Al4Np(100) slab (Imma, orthorhombic), 8.8 Å film
functional: PBEsol+D3(BJ)
remark: not the ground state
workfunction: 3.78 eV

CuAg8(0001) slab (P-31m, trigonal), 13.9 Å film
functional: HSE
workfunction: 4.28 eV

ZnAu5Sr, (100)-oriented film, about 11 Å thick, with Pt for the outermost Au
functional: GGA-PBEsol
workfunction: 4.83 eV

Cu2La4O(100) slab (I4/mmm, tetragonal), 12.3 Å film
functional: HSE
workfunction: 2.45 eV

NiPtCoFe(100) slab (I-4m2, tetragonal), 7.3 Å film
functional: r2SCAN+rVV10
workfunction: 4.70 eV

Cu2NiSr(11-20) slab (R3m, rhombohedral), 6.2 Å film
functional: MS1
workfunction: 3.39 eV

AlZnLa(100) slab (Imm2, orthorhombic), 6.9 Å film
functional: r2SCAN+D4
workfunction: 3.32 eV

PtZr2Si2(100) slab (P4/mbm, tetragonal), 12.7 Å film
functional: GGA-PBEsol
workfunction: 3.64 eV

ZrRu2Si2 (I4/mmm), (100) surface, 4.1 Å film
functional: r2SCAN+SOC
workfunction: 4.77 eV

Al3Ag4(11-20) slab (R-3m, rhombohedral), 4.3 Å film
functional: DFT-LDA
workfunction: 4.37 eV

WSb2S (C2/m), (110) surface, 15.6 Å film
functional: GGA-PBEsol
workfunction: 4.43 eV

Zr2Ni4InGa (P-3m1), (10-10) surface, 10.8 Å film
functional: r²SCAN
workfunction: 3.78 eV

InAu2Mg3(101) slab (P4/mmm, tetragonal), 12.5 Å film
functional: HSE
workfunction: 3.92 eV

Ni2MoTi3(110) slab (P4/mmm, tetragonal), 6.6 Å film
functional: GGA-PBEsol
workfunction: 4.44 eV

Nb6Ti2Zr(100) slab (C2/m, monoclinic), 9.6 Å film
functional: EV93
workfunction: 3.08 eV

AgHf(001) slab (P4/nmm, tetragonal), 19.6 Å film
functional: rev-vdW-DF2
workfunction: 4.26 eV